SOGGA run on HfNbRh₆ (No. 123) finished: D(E) averaged from about 0.4 eV below to about 0.4 eV above E_F = 0.767 states/eV per atom